Calculated properties

- amorphous GaZnO_x (Ga/Zn = 2/1), Ga atom (bonded to 4 O; 3.42 Å from the defect) at interstitial H (charge +1; as a hydroxyl; nearest metals Ga at 2.2 Å, Ga at 2.3 Å, Ga at 2.6 Å, Ga at 2.8 Å and Ga at 3.4 Å): r2SCAN (remark: such values missed their lab check; a learned potential made the glass) ⁷¹Ga quadrupolar coupling constant C_Q 15.4 MHz, EFG asymmetry parameter η 0.88